Computed values

Formula & Symmetry & Case & Method & Remark & Specific surface energy [J/m²] & expt. \\
\hline
orthorhombic ZnGeN2 & Pna21 & (100) surface, 5.4 Å film & MACE-MPA-0 (machine-learned potential) & - & 1.4 & - \\
AlBP$_{2}$(100) surface & C2/m, no. 12 & film 5.9 angstroms in thickness & PET-OMAD-S (machine-learned potential) & - & 0.7 & - \\
fcc Ag(001) surface & - & film 16.0 angstroms in thickness & EAM (force field) & - & 1.0 & Ag (Fm-3m): mean surface energy 1.14 J/m² \\
K$_{2}$MgMnF$_{6}$(110) surface & C2/m, no. 12 & film 9.3 angstroms in thickness & DFT-PBE & doubtful: the cells may differ in a second way, such as a distortion that only some of them made, so their differences needn't come from the stated change & 0.3 & - \\